Task: estimate the LDA result for RbBr (space group Pm-3m) (+2.25% shear deformation between [001] and [110]).
Answer: ε(0) 6.8
Measurements on unstrained RbBr (NaCl structure, Fm-3m) find a static permittivity of 4.95 (350 K).

Q: What does LDA give for WZ AlAs?
A: The ε(0) is 11.4.
In experiments on AlAs (zincblende, F-43m), the static permittivity is 10.1 (298 K).

Q: What does LDA give for KMgSb (space group P4/nmm) (-4.5% biaxial (001) strain at constant perpendicular cell length)?
A: The ε(0) is 10.9.

Task: estimate the PBEsol result for Al2PAs (space group P3m1).
Answer: ε(0) 11.1

Q: What does PBEsol give for alpha-cristobalite SiO2 (space group P4_12_12) (uniaxial strain ε = +2.4% along [100])?
A: The ε(0) is 4.0.
When unstrained SiO2 (cristobalite, P41212) is measured, the static permittivity is 3.81 (ceramic, microwave frequency).

Q: What does PBE give for HfZrO4 (space group P-4m2) (under biaxial strain of -1.5% in the (001) plane)?
A: The ε(0) is 59.9.
As measured, Hf0.5Zr0.5O2 (alloy, mixed orthorhombic/tetragonal) has a static permittivity of 36 (298 K, 10 nm ALD film, oxygen-rich (10 s ozone dose), 1 kHz, zero bias, small-signal capacitance).

Q: What does PBE give for wurtzite GaN (same cell size and shape as AlN)?
A: The ε(0) is 9.4.
Experimentally, unstrained GaN (P63mc) has a static permittivity of 9 (300 K).

Task: estimate the PBE result for chalcopyrite MgSiAs2 (remark: doubtful).
Answer: ε(0) 12.5